DFT results

Crystal, System, Method, Remark, Result
a-Al₂O₃ with a surface OH coverage of 7.2 per nm², "inhibitor layer of (dimethylamino)dimethyl(octyl)silane (bound by SiMe2(nOct)(NMe2) + H* → SiC10H23* + C2H7N), supercell area of 1.11 nm²", optB88-vdW//r²SCAN+rVV10, r2SCAN+rVV10 missed its lab check on layers' densities and losses; one patch of a glass that a learned potential made; the slab has a lower form, "ΔE per molecule added, θ = 0 → 0.9 nm⁻² -1.88 eV; ΔE per molecule added, θ = 0.9 → 1.8 nm⁻² -1.46 eV; ΔE per molecule added, θ = 1.8 → 2.7 nm⁻² -1.49 eV; ΔE per molecule added, θ = 2.7 → 3.6 nm⁻² -0.98 eV"
"amorphous MoO₃, OH coverage 4.1 nm⁻² (native MoOx model)", "inhibitor layer of acetic acid (bound by AcOH + OH* → C2H3O2* + H2O), supercell area of 1.46 nm²", r²SCAN+rVV10, this method missed its lab check on layers' densities and losses; one patch of a glass that a learned potential made, "ΔE per molecule added, θ = 0 → 0.7 nm⁻² -0.12 eV; ΔE per molecule added, θ = 0.7 → 1.4 nm⁻² -0.15 eV; ΔE per molecule added, θ = 1.4 → 2 nm⁻² 0.38 eV; ΔE per molecule added, θ = 2 → 2.7 nm⁻² 0.37 eV; ΔE per molecule added, θ = 2.7 → 3.4 nm⁻² -0.13 eV"
pristine m-HfO₂(-111), "ordered monolayer of the carboxylic acid C12H24O2 (R-COOH → RCOO* + H*, R = undecyl, H* on a surface anion)", optB88-vdW on rev-vdW-DF2 geometries, "not checked against measurements; a small difference, which magnifies errors", reaction energy per additional molecule as coverage goes from 2.29 to 4.58 nm⁻² (negative if favourable) -3.0 eV
clean Ru(0001), "inhibitor layer of dichlorodimethylsilane (bound by SiMe2Cl2 → SiC2H5Cl2* + ½ H2), supercell area of 1.57 nm²", rev-vdW-DF2//r²SCAN+rVV10, r2SCAN+rVV10 missed its lab check on layers' densities and losses; a denser layer of further products may form; a molecule has in effect broken, "ΔE per molecule added, θ = 1.9 → 2.5 nm⁻² -0.55 eV"
clean Cu₂O(111) surface, "ordered monolayer of the thiol C4H10S (R-SH → RS* + H*, R = butyl, H* on a surface anion)", rev-vdW-DF2, "not checked against measurements; a non-stoichiometric surface may be more stable; a small difference, which magnifies errors; at one density or more, the molecules pull a cation off the surface, and may etch it; at one density or more, includes a rearrangement of the surface", reaction energy per additional molecule as coverage goes from 3.23 to 4.84 nm⁻² (negative if favourable) -1.8 eV
clean Cu(111), "inhibitor layer of imidazole (bound by imidazole → C3H3N2* + ½ H2), supercell area of 1.48 nm²", rev-vdW-DF2//r²SCAN+rVV10, r2SCAN+rVV10 missed its lab check on layers' densities and losses, "ΔE per molecule added, θ = 0 → 0.7 nm⁻² -0.48 eV; ΔE per molecule added, θ = 0.7 → 1.3 nm⁻² -0.41 eV; ΔE per molecule added, θ = 1.3 → 2 nm⁻² -0.44 eV; ΔE per molecule added, θ = 2 → 2.7 nm⁻² -0.27 eV; ΔE per molecule added, θ = 2.7 → 3.4 nm⁻² -0.44 eV; ΔE per molecule added, θ = 3.4 → 4 nm⁻² -0.32 eV"
clean Mo(110), "inhibitor layer of butylamine (bound by BuNH2 → C4H10N* + ½ H2), supercell area of 1.54 nm²", rev-vdW-DF2//r²SCAN+rVV10, r2SCAN+rVV10 missed its lab check on layers' densities and losses, "ΔE per molecule added, θ = 3.9 → 4.6 nm⁻² -1.49 eV; ΔE per molecule added, θ = 4.6 → 5.2 nm⁻² -0.94 eV; ΔE per molecule added, θ = 5.2 → 5.9 nm⁻² -1.16 eV; ΔE per molecule added, θ = 5.9 → 6.5 nm⁻² 0.32 eV"
bare W(110), "ordered monolayer of the sulfonic acid C6H6O3S (R-SO3H → RSO3* + ½ H2, R = phenyl)", BEEF-vdW on rev-vdW-DF2 geometries, "not checked against measurements; a small difference, which magnifies errors", reaction energy per additional molecule as coverage goes from 3.54 to 4.04 nm⁻² (negative if favourable) -3.1 eV; reaction energy per additional molecule as coverage goes from 4.04 to 4.72 nm⁻² (negative if favourable) -1.8 eV
clean Co(0001), "ordered monolayer of the carboxylic acid C12H24O2 (R-COOH → RCOO* + ½ H2, R = undecyl)", optB88-vdW on rev-vdW-DF2 geometries, "not checked against measurements; a small difference, which magnifies errors", reaction energy per additional molecule as coverage goes from 3.81 to 4.76 nm⁻² (negative if favourable) -2.6 eV; reaction energy per additional molecule as coverage goes from 4.76 to 5.44 nm⁻² (negative if favourable) -2.0 eV
bare Ta(110), "ordered monolayer of the thiol C6H6S (R-SH → RS* + ½ H2, R = phenyl)", r²SCAN+rVV10 on rev-vdW-DF2 geometries, "not checked against measurements; a small difference, which magnifies errors", reaction energy per additional molecule as coverage goes from 4.35 to 5.21 nm⁻² (negative if favourable) -2.3 eV
amorphous SiO2 with 4.1 OH per nm², "inhibitor layer of butylphosphonic acid (bound by BuPO3H2 + OH* → PC4H10O3* + H2O), 1.45 nm² cell", ωB97M-V//r²SCAN+rVV10, r2SCAN+rVV10 missed its lab check on layers' densities and losses; one patch of a glass that a learned potential made; the reference surface relaxed to a lower form; the slab has a lower form, "ΔE per molecule added, θ = 0 → 0.7 nm⁻² -0.95 eV; ΔE per molecule added, θ = 0.7 → 1.4 nm⁻² -0.71 eV; ΔE per molecule added, θ = 1.4 → 2.1 nm⁻² -0.46 eV; ΔE per molecule added, θ = 2.1 → 2.8 nm⁻² -1.09 eV; ΔE per molecule added, θ = 2.8 → 3.4 nm⁻² -0.76 eV; ΔE per molecule added, θ = 3.4 → 4.1 nm⁻² 0.24 eV"
bare TiN(100), "inhibitor layer of (diethylamino)trimethylsilane (bound by SiMe3(NEt2) → SiC7H18N* + ½ H2), 1.78 nm² cell", r²SCAN+rVV10, this method missed its lab check on layers' densities and losses; this layer may not form, "ΔE per molecule added, θ = 0 → 0.6 nm⁻² -0.71 eV; ΔE per molecule added, θ = 0.6 → 1.1 nm⁻² -0.66 eV; ΔE per molecule added, θ = 1.1 → 1.7 nm⁻² -0.78 eV; ΔE per molecule added, θ = 1.7 → 2.2 nm⁻² -0.10 eV"
bare wurtzite ZnO(10-10), "ordered monolayer of the phosphonic acid C18H39O3P (R-PO(OH)2 → RPO3H* + H*, R = octadecyl, H* on a surface anion)", rev-vdW-DF2, "not checked against measurements; a small difference, which magnifies errors; at one density or more, a proton has passed between the heads, so the equation gives their average form", reaction energy per additional molecule as coverage goes from 2.98 to 3.98 nm⁻² (negative if favourable) -3.7 eV
"OH/NH-terminated β-Si₃N₄(0001) (6.0 and 6.0 nm⁻², respectively)", "ordered monolayer of the silanetriol C4H12O3Si (O-H* + R-Si(OH)3 → O-Si(OH)2R* + H2O, R = butyl)", BEEF-vdW on rev-vdW-DF2 geometries, "not checked against measurements; the silanes aren't cross-linked; a small difference, which magnifies errors", reaction energy per additional molecule as coverage goes from 2.00 to 4.00 nm⁻² (negative if favourable) -0.1 eV
pristine m-ZrO₂(-111), "ordered monolayer of the phosphonic acid C12H27O3P (R-PO(OH)2 → RPO3H* + H*, R = dodecyl, H* on a surface anion)", rev-vdW-DF2, "not checked against measurements; a small difference, which magnifies errors; at one density or more, a proton has passed between the heads, so the equation gives their average form; at one density or more, protons moved, so the layer isn't quite the equation's product", reaction energy per additional molecule as coverage goes from 2.25 to 4.51 nm⁻² (negative if favourable) -2.6 eV
clean TiSi₂(001) with the C54 structure, "inhibitor layer of butanal (bound by butanal → C4H7O* + H*), supercell area of 1.57 nm²", optB88-vdW//r²SCAN+rVV10, r2SCAN+rVV10 missed its lab check on layers' densities and losses; its electronic state is in doubt; the slab has a lower form, "ΔE per molecule added, θ = 0 → 0.6 nm⁻² -1.85 eV; ΔE per molecule added, θ = 0.6 → 1.3 nm⁻² -2.15 eV"